{"compound": "polar orthorhombic HfO2", "space_group": "Pca21", "system": "Al_Hf-N_O, charge +1, spin 1/2, on the O site with 3 Hf at a mean 2.10 Å, about C1 symmetry, nucleus: O with 3 Hf at 2.03 to 2.13 Å, 2.59 Å from the atom with the most spin", "method": "DFT-HSE06", "remark": "the electron may be partly the host's own", "isotropic ¹⁷O hyperfine coupling a [MHz]": -9.83, "axial ¹⁷O hyperfine coupling b (A∥ = a + 2b) [MHz]": -5.26, "quadrupole coupling eQVzz/h of ¹⁷O [MHz]": 1.79, "field-gradient asymmetry η": 0.25, "net spin on the atom (in its Voronoi cell) [electrons]": 0.030, "net s spin on the atom (in its PAW sphere) [electrons]": 0.001}
{"compound": "α-Al2O3", "space_group": "R-3c", "system": "Ca_Al-Ca_Al, charge -1, spin 1/2, about C1 symmetry, nucleus: O with 4 Al at 1.85 to 1.97 Å, 4.96 Å from the atom with the most spin", "method": "DD-PBE0 on HSE06 geometries", "isotropic ¹⁷O hyperfine coupling a [MHz]": -3.13, "axial ¹⁷O hyperfine coupling b (A∥ = a + 2b) [MHz]": -2.75, "quadrupole coupling eQVzz/h of ¹⁷O [MHz]": 2.36, "net spin on the atom (in its Voronoi cell) [electrons]": 0.014}